DFT results

Calculations on a Hf atom (in C4H11HfO3; bonded to 3 O, and to 2 O of the surface) of the adsorbed product of the step O-Hf(OEt)3* + H2O → O-Hf(OH)(OEt)2* + EtOH (earlier: Hf(OEt)4 monomer binds at O-H and loses OEt as EtOH) on hydroxylated α-cristobalite SiO2(101) (single silanols, 4.9 OH/nm²) (areal coverage of 0.61 per square nanometer) with PBEsol ΔSCF on r2SCAN+rVV10 geometries (remark: not checked against measurements; the product may have lower forms; less sure for a transition metal in a compound) yield a core-level Hf 4f7/2 binding-energy shift (relative to Hf bonded to 4 O in gaseous Hf(OEt)4) of 0.87 eV.

Calculations on a surface Hf atom (bonded to 6 O, and to Br of the adsorbate; 1.8 Å below the adsorbate-free surface's top heavy atom; one of 3 alike) beside reacted HfBr4 (split into Br3Hf (on Hf and O) and Br (on Hf)) on hydroxylated monoclinic HfO2 (-111) facet with 2.3 terminal OH and 2.3 μ-OH groups per nm² (areal coverage of 0.76 per square nanometer) with r2SCAN ΔSCF on r2SCAN+rVV10 geometries (remark: its lab check passed, but had no case like this; other products may be lower; less sure for a transition metal in a compound) yield a Hf 4f7/2 core-level shift with respect to the substrate line of 0.13 eV, an initial-state contribution to the Hf 4f7/2 core-level shift relative to the substrate peak of 0.15 eV and a final-state term of ΔE_B(Hf 4f7/2) relative to the substrate peak of -0.02 eV.